Calculated properties

formula & symmetry & system & method & remark & formation energy [eV per atom] \\
\hline
sodium silver oxide NaAgO & P4/mmm & 2 + 2 superlattice & DFT-r2SCAN & - & -0.67 \\
platinum nickel germanide PtNiGe₂ & Pmc2₁ & - & DFT-PBEsol & doubtful: it includes the strain energy of another functional's geometry & -0.42 \\
HfSSeTe₂Zr & Pm & 2 + 2 superlattice & DFT (LDA) & - & -1.25 \\
AsGa₃PSb & Imm2 & - & PET-MAD-S 1.6+D3(BJ) (machine-learned potential) & - & -0.35 \\
Ni₂Cu₂AlIn intermetallic & P3m1 & 1 + 1 superlattice & RPBE & doubtful: it includes the strain energy of another functional's geometry & 0.12 \\
PdIrCo2Si4 & Pm & 1 + 1 superlattice & PET-OMat-S (machine-learned potential) & - & -0.57 \\
Li₃PS₄ & I-42m & - & WC & doubtful: it includes the strain energy of another functional's geometry & -0.95 \\
RuCo₄ intermetallic & C2/m & - & optB86b-vdW & doubtful: it includes the strain energy of another functional's geometry & 0.12 \\